Simulation summary

[transition-state theory on r²SCAN+rVV10 (no better than guessing on published processes)] Mo(110) (bare) against a-Si₃N₄ terminated by NH₂ at 4.3 per nm² and NH at 4.3 per nm², initial uptake of MoCl5 after the inhibitor bis(dimethylamino)dimethylsilane (100 Pa; a layer with a one-molecule gap in each cell wherever it stays), P_prec = 10 Pa (remark: this method missed its lab check on sticking probabilities; first steps on ideal surfaces, not a film's selectivity; one patch of a glass that a learned potential made; the slab has a lower form; this approach missed its lab check on selectivity; uptake on Mo(110) is rough; uptake on Si3N4 may be too high): decadic logarithm of the uptake rate ratio r(Mo(110))/r(Si₃N₄) at 250 °C = 0.0, decadic logarithm of the uptake rate ratio r(Mo(110))/r(Si₃N₄) at 400 °C = 0.1, decadic logarithm of the uptake rate ratio r(Mo(110))/r(Si₃N₄) at 550 °C = 0.5